Simulation summary

Crystal  System  Method  Remark  Density of states within about 0.4 eV of the Fermi energy [states/eV per atom]
TiSSe  As substitutional on S in a sheet, As doping level: 14.3%  PBE  doubtful: the average over energy may be far from the value at the Fermi level itself, and can even change the other way  0.243